First-principles data

a single Mn adatom at a B step (with a triangular microfacet) of Cu(111)
functional: transition-state theory on RPBE with r2SCAN+rVV10's prefactor
remark: the same calculation in r2SCAN+rVV10 missed its lab check on barriers
step-edge diffusion hop rate per path along the lower side of the step at 25 °C: 8.5e+08 s⁻¹
step-edge diffusion hop rate per path along the lower side of the step at 100 °C: 4e+09 s⁻¹
step-edge diffusion hop rate per path along the lower side of the step at 250 °C: 2.4e+10 s⁻¹
step-edge diffusion hop rate per path along the lower side of the step at 400 °C: 6.5e+10 s⁻¹